According to r2SCAN+rVV10, C₁₆H₁₃N₃O₄ [P1̄, no. 2] has a CBM effective mass of 29.00 m₀. According to DFT (r2SCAN), EuCaH₂Cl₂ [P4mm, no. 99] has a CBM effective mass of 0.69 m₀. According to r2SCAN+U, WSb₃P₆O₂₄ [R3, no. 146] has a CBM effective mass of 2.60 m₀. According to DFT (r2SCAN), MgBa₂B₂S₆ [C2/m, no. 12] has a CBM effective mass of 0.80 m₀. According to r2SCAN+rVV10, gallium monotelluride [R3̄m, no. 166] has a CBM effective mass of 0.25 m₀. At the r2SCAN+U+rVV10 level, Fe7Sb10O18Cl8 [P-1] shows a CBM effective mass of 1.90 m₀. According to DFT (r2SCAN), YSeS [Immm] has a CBM effective mass of 0.28 m₀. At the r2SCAN+rVV10 level, TlCu2TeCl8 [P-1] shows a CBM effective mass of 2.30 m₀. According to r2SCAN+U+rVV10, vacancy-ordered double perovskite cesium hexachlorotungstate(IV) [Fm3̄m, no. 225] has a CBM effective mass of 14.00 m₀. At the r2SCAN+rVV10 level, C₁₂H₁₁BrN₂O [P1̄, no. 2] shows a CBM effective mass of 5.60 m₀. At the r2SCAN+U level, MnZn₂CaF₈ [I4̄, no. 82] shows a CBM effective mass of 0.51 m₀. At the r2SCAN+rVV10 level, C4H10Cl4HfSe2 [P21] shows a CBM effective mass of 34.00 m₀. According to DFT (r2SCAN), low-cristobalite AlPO4 [C2221] has a CBM effective mass of 0.55 m₀. At the r2SCAN+rVV10 level, BiCa₂SrN [P4/mmm, no. 123] shows a CBM effective mass of 0.19 m₀. At the r2SCAN+U level, Lu₂CoS₂O₁₄Te₂ [P1̄, no. 2] shows a CBM effective mass of 13.00 m₀. According to r2SCAN+rVV10, GeSCl [Cm] has a CBM effective mass of 0.50 m₀. At the r2SCAN+U level, InFeAc₂O₆ [C2/m, no. 12] shows a CBM effective mass of 21.00 m₀. According to DFT (r2SCAN), potassium enneahydridorhenate [P6̄2m, no. 189] has a CBM effective mass of 3.90 m₀. At the DFT (r2SCAN) level, CuGdO₂ [R3̄m, no. 166] shows a CBM effective mass of 0.96 m₀. At the DFT (r2SCAN) level, UCaNa₂S₄ [I4̄m2, no. 119] shows a CBM effective mass of 5.60 m₀. According to DFT (r2SCAN), BeCa₂Ge₂O₇ [P4̄2₁m, no. 113] has a CBM effective mass of 0.47 m₀. At the r2SCAN+U level, UGdLi₄O₆ [C2, no. 5] shows a CBM effective mass of 18.00 m₀. According to r2SCAN+rVV10, BeAgKCl₄ [P2₁/m, no. 11] has a CBM effective mass of 0.50 m₀. According to r2SCAN+rVV10, C12H8CuIN4 [P-1] has a CBM effective mass of 8.40 m₀.